Computed values

1. Na$_2$SiTeO$_6$ (R3): SevenNet-0 (machine-learned potential) bulk modulus 87 GPa
2. Sc2HfO4 (Cmmm): SevenNet-0 (machine-learned potential) bulk modulus 109 GPa
3. LuAgO (P4/nmm): SevenNet-l3i5 (machine-learned potential) bulk modulus 84 GPa
4. CsKSe (P4/nmm): GGA-PBEsol bulk modulus 16 GPa
5. ZrTiAu (I4mm): GGA-PBEsol bulk modulus 139 GPa
6. WSn$_3$S$_5$Se$_3$ (Pm): rVV10 bulk modulus 33 GPa
7. Pb$_3$CdSnS$_5$ (R3m): GGA-PBEsol bulk modulus 64 GPa
8. rock-salt TlCl (Fm-3m): PET-OMAD-S (machine-learned potential) bulk modulus 23 GPa [experiment: TlCl (cubic, Pm-3m): bulk modulus 23.6 GPa (single crystal, 293 K, from single-crystal elastic constants)]
9. La$_2$RuSe (P4/mmm): HSE bulk modulus 69 GPa
10. Sn$_5$Ge$_4$Pb$_3$ (Cm): PET-OMat-S (machine-learned potential) bulk modulus 36 GPa
11. CoNi$_2$ (I4/mmm): SevenNet-0 (machine-learned potential) bulk modulus 200 GPa
12. rock-salt SnTe (Fm-3m): GGA-PBEsol bulk modulus 49 GPa [experiment: bulk modulus 42 GPa (rock-salt)]
13. RbMg$_4$P$_2$Bi (R-3m): GGA-PBEsol bulk modulus 36 GPa
14. RuRhZnSn (F-43m): MACE-MPA-0 (machine-learned potential) bulk modulus 173 GPa
15. In2Ga3Sb5 (I-4m2): PET-MAD-S 1.6+D3(BJ) (machine-learned potential) bulk modulus 47 GPa
16. LaYCu$_2$In$_6$ (Amm2): PET-MAD-S 1.6 (machine-learned potential) bulk modulus 74 GPa
17. Si$_3$GeS$_8$ (P1): rVV10 bulk modulus 20 GPa
18. MgIn$_8$ (I4/mmm): PET-OMat-S (machine-learned potential) bulk modulus 37 GPa
19. Li3YAs2 (P-3m1): PET-OMat-S (machine-learned potential) bulk modulus 56 GPa
20. RbNiSbF6 (P3): GGA-PBEsol bulk modulus 23 GPa
21. Sn3PbO6 (R3): r²SCAN bulk modulus 27 GPa
22. RbOsF$_6$ (R-3m): SevenNet-l3i5 (machine-learned potential) bulk modulus 20 GPa
23. Li$_2$Ga$_2$Se$_3$Te (C2): PET-OMat-S (machine-learned potential) bulk modulus 33 GPa
24. ZnAl$_2$SnN$_4$ (Pm): GGA-PBEsol bulk modulus 171 GPa
25. Ba2BiTaO6 (C2/m): GGA-PBEsol bulk modulus 135 GPa
26. TiMo$_3$ (P4/mmm): r²SCAN bulk modulus 231 GPa
27. Sn$_2$GeSi$_5$ (Pm): GGA-PBEsol bulk modulus 70 GPa
28. Cs$_2$PdF$_6$ (Fm-3m): GGA-PBEsol bulk modulus 17 GPa
29. MgHgZn2Te4 (I-4): PET-OMat-S (machine-learned potential) bulk modulus 37 GPa
30. RhPtAl$_2$ (Cmmm): GGA-PBEsol bulk modulus 207 GPa
31. CaZrCo$_2$ (P4/mmm): PET-OMat-S (machine-learned potential) bulk modulus 83 GPa
32. La$_2$HfZrGe$_2$ (Immm): PET-OMat-S (machine-learned potential) bulk modulus 61 GPa